First-principles data

Within DFT (PBEsol), a Be atom occupying a Ni lattice site in L12 MnNi3 (site fraction 1/24) is found to have a density of states within about 0.4 eV of the Fermi level of 1.068 states/eV per atom, a spin polarisation near the Fermi level of 24.10 %, a net spin moment of the cell of 34.73 μB and a largest spin moment on one atom of 3.064 μB.

Within HSE06 hybrid DFT, the (010) surface of GaAl2P2Sb (Cm) (8.0 Å film) is found to have a mean distance to the nearest neighbour of 2.388 Å, a distance between the film's outermost nuclei of 6.956 Å and a shortest distance between two atoms of 2.318 Å.

intermetallic Ir2ZnGa (Cmmm) was studied in HSE06 hybrid DFT, where its volume equals 13.6 Å³/atom.

Within GAM, the (100) facet of lanthanum indium oxide (LaInO) (P4/nmm) (film thickness 4.0 Å) (remark: doubtful) is found to have a work function of 2.77 eV.